Al₇P₄As₃ in Cm, No. 8; r²SCAN; lattice parameter a: 17.14 Å; unit-cell parameter b: 3.935 Å; lattice constant c: 9.633 Å
SiC2N4 in Pn-3m, Rh substituting for Si, 1 in 8; r²SCAN; lattice parameter a: 6.704 Å; average distance from the dopant site to its 4 nearest neighbors: 1.909 Å; relative change in volume per atom: 2.875 %
Sn2GeSi3N8 in R3m, Ce substituting for Sn (4-fold site), 1 in 4; r²SCAN; lattice parameter a: 5.832 Å; lattice constant c: 14.86 Å; average distance from the dopant site to its 4 nearest neighbors: 2.140 Å; relative change in volume per atom: 2.868 %
CrFe2AlC in P4/mmm, Os substituting for Fe, 1 in 12; r²SCAN; lattice parameter a: 3.804 Å; lattice constant c: 3.935 Å; average distance from the dopant site to its 2 nearest neighbors: 2.005 Å; relative change in volume per atom: 1.810 %
BaCu2Al in P63/mmc; r²SCAN; lattice parameter a: 4.307 Å; lattice constant c: 11.43 Å; calculated density: 5.269 g/cc; mean nearest-neighbor separation: 2.669 Å; closest atom–atom distance: 2.505 Å
chalcopyrite CdGeAs₂, point defect Sb_As, 1 in 16; r²SCAN; lattice parameter a: 6.015 Å; lattice constant c: 11.33 Å; average distance from the dopant site to its 4 nearest neighbors: 2.689 Å; relative change in volume per atom: 1.465 %
Au₇CuIn₂Sb₂ in Fmmm, No. 69, point defect Ag_Au (6-fold site), 1 in 14; GGA-PBEsol; lattice parameter a: 5.523 Å; unit-cell parameter b: 5.588 Å; lattice constant c: 33.35 Å; average distance from the dopant site to its 6 nearest neighbors: 2.783 Å; relative change in volume per atom: 0.134 %
InAl₃P₄ in P4̄m2, No. 115, point defect Hg_Al (site 1 of 2), 1 in 12; r²SCAN; lattice parameter a: 3.943 Å; lattice constant c: 11.32 Å; average distance from the dopant site to its 4 nearest neighbors: 2.536 Å; relative change in volume per atom: 1.161 %
TiAl2 in I41/amd, Nb substituting for Al (next to 8 Al and 4 Ti), 1 in 16; r²SCAN; lattice parameter a: 3.975 Å; lattice constant c: 24.18 Å; average distance from the dopant site to its 12 nearest neighbors: 2.813 Å; relative change in volume per atom: 1.327 %
Al₈PAs₆Sb in Pmm2, No. 25, point defect Se_Sb, 1 in 4; r²SCAN; lattice parameter a: 8.059 Å; unit-cell parameter b: 8.065 Å; lattice constant c: 5.686 Å; average distance from the dopant site to its 4 nearest neighbors: 2.551 Å; relative change in volume per atom: -0.956 %
Y₄BiAs₂Se in P2/m, No. 10; r²SCAN; lattice parameter a: 7.253 Å; unit-cell parameter b: 4.188 Å; lattice constant c: 7.309 Å
NbW₂S₄Te₂ in P1, No. 1; r2SCAN+rVV10; lattice parameter a: 3.360 Å; unit-cell parameter b: 7.528 Å; lattice constant c: 8.263 Å
monoclinic Lu₂O₃ in C2/m, No. 12; HSE; lattice parameter a: 13.79 Å; unit-cell parameter b: 3.399 Å; lattice constant c: 8.439 Å; calculated density: 10.19 g/cc; mean nearest-neighbor separation: 2.188 Å; angle between the a and c axes of the conventional cell: 100.4 deg [lab value: Lu2O3 (Ia-3): density = 9.42 g/cm³ (theoretical density)]
MgGeNb₂O₈ in Cm, No. 8, point defect Sn_Nb (site 2 of 2), 1 in 8; r²SCAN; lattice parameter a: 12.46 Å; unit-cell parameter b: 3.831 Å; lattice constant c: 6.603 Å; average distance from the dopant site to its 6 nearest neighbors: 2.047 Å; relative change in volume per atom: 0.566 %
GeSi₇ in C2/m, No. 12; GGA-PBEsol; lattice parameter a: 6.693 Å; unit-cell parameter b: 3.862 Å; lattice constant c: 25.30 Å
PtS₂O₈ in C2/m, No. 12, vanadium substitutional on Pt, 1 in 4; r2SCAN+D3(BJ); lattice parameter a: 9.545 Å; unit-cell parameter b: 6.690 Å; lattice constant c: 4.552 Å; average distance from the dopant site to its 6 nearest neighbors: 1.943 Å; relative change in volume per atom: -0.465 %
V₃B₂ in P4/mbm, No. 127, point defect Li_V (12-fold site), 1 in 18; r²SCAN; lattice parameter a: 5.691 Å; lattice constant c: 3.005 Å; average distance from the dopant site to its 12 nearest neighbors: 2.494 Å; relative change in volume per atom: -0.388 %
ZrTiVN₃ in P3m1, No. 156, point defect C_N (next to 3 V and 3 Zr), 8.33% C; r²SCAN; lattice parameter a: 3.072 Å; lattice constant c: 7.445 Å; average distance from the dopant site to its 6 nearest neighbors: 2.121 Å; relative change in volume per atom: 0.631 %
MgHgSe2 in I-42d, Ga substituting for Mg, 1 in 10; r²SCAN; lattice parameter a: 6.055 Å; lattice constant c: 12.18 Å; average distance from the dopant site to its 4 nearest neighbors: 2.453 Å; relative change in volume per atom: 0.344 %
Pd4NiCuSn2 in Pmmm, Zn substituting for Ni, 1 in 4; r²SCAN; lattice parameter a: 3.965 Å; unit-cell parameter b: 4.005 Å; lattice constant c: 7.699 Å; average distance from the dopant site to its 12 nearest neighbors: 2.759 Å; relative change in volume per atom: 1.156 %
D019 Mn₃Ga in P6₃/mmc, No. 194, point defect Na_Mn, 1 in 18; r²SCAN (remark: not the ground state); lattice parameter a: 5.525 Å; lattice constant c: 4.471 Å; average distance from the dopant site to its 12 nearest neighbors: 2.807 Å; relative change in volume per atom: 2.285 %
CoAsO₄ in Pnc2, No. 30; r²SCAN; lattice parameter a: 4.718 Å; unit-cell parameter b: 4.246 Å; lattice constant c: 5.261 Å
Ag3GeS4 in I-42m, P substituting for S, 1 in 16; r²SCAN; lattice parameter a: 5.646 Å; lattice constant c: 11.20 Å; average distance from the dopant site to its 4 nearest neighbors: 2.385 Å; relative change in volume per atom: -0.211 %
NaTaOCl₄ in C2/m, No. 12; HSE06+D3; lattice parameter a: 12.99 Å; unit-cell parameter b: 3.839 Å; lattice constant c: 6.903 Å; calculated density: 3.675 g/cc; mean nearest-neighbor separation: 2.322 Å; angle between the a and c axes of the conventional cell: 108.3 deg